DFT results

| formula | case | functional | remark | ¹H a_iso [MHz] | ¹H A-tensor principal value (smallest by absolute value) [MHz] | middle eigenvalue of the ¹H hyperfine matrix (ordered by magnitude) [MHz] | ¹H A-tensor principal value (largest by absolute value) [MHz] |
|---|---|---|---|---|---|---|---|
| amorphous InGaZnO4 | H atom (neighbours In at 1.87 Å (which has 5 O), In at 2.09 Å (4 O); nearest O at 2.65 and 2.73 Å) at an O vacancy holding one H (charge 0; as H on metal; the missing O was bonded to 1 In, 1 Ga and 1 Zn; nearest metals In at 1.9 Å, Zn at 2.0 Å, Ga at 2.3 Å, In at 2.8 Å and In at 3.5 Å) | r²SCAN | not checked against measurements; a learned potential made the glass; it may ionize in a larger cell; this form is never the stable one in HSE06 | 124 | 118 | 119 | 134 |